When La_Hf–V_O complex at the 180° (110) domain wall in orthorhombic Pca2_1 HfO2 (with the tetragonal pattern reversed and the polar layers in register, charge +1, defect at (0, 0, 0) and (0.25, -0.25, 0.25) of the non-polar parent's cell, 3-fold O site, one defect per 73 Å² of wall) is calculated with r²SCAN on r²SCAN+rVV10 geometries (remark: not checked against measurements; uncorrected for its images' field, which can attract the wall), the magnitude of ΔE between the domains on either side of the wall is 0.001 eV.
We ran HSE06 on r²SCAN+rVV10 geometries on La impurity replacing Hf at the 180° DW on (100) in the polar o-phase (Pca2_1) of Hf0.5Zr0.5O2 (with the tetragonal pattern kept and the polar layers in register, cations ordered in planes that alternate along c, charge -1, defect at (0, 0, 0) of the non-polar parent's cell, one defect per 51 Å² of wall) (remark: not checked against measurements; uncorrected for its images' field, which can attract the wall) and found that its magnitude of ΔE between the domains on either side of the wall is 0.022 eV.
When a vacancy of O at the 180° domain wall on (100) in polar orthorhombic (Pca21) HfO2 (with the tetragonal pattern reversed and the polar layers in register, charge +2, defect at (0.25, 0.25, 0.25) of the non-polar parent's cell, 4-fold O site, one defect per 51 Å² of wall) is calculated with r²SCAN+rVV10 (remark: not checked against measurements; uncorrected for its images' field, which can attract the wall), the magnitude of ΔE between the domains on either side of the wall is 0.003 eV.
When V_O at the 180° (100) domain wall in orthorhombic Pca2_1 Hf0.5Zr0.5O2 (with the tetragonal pattern reversed and the polar layers in register, cations ordered in planes that alternate along c, charge +1, defect at (0.25, 0.75, 0.25) of the non-polar parent's cell, 3-fold O site, one defect per 51 Å² of wall) is calculated with r²SCAN+rVV10 (remark: not checked against measurements; uncorrected for its images' field, which can attract the wall), the magnitude of ΔE between the domains on either side of the wall is 0.004 eV.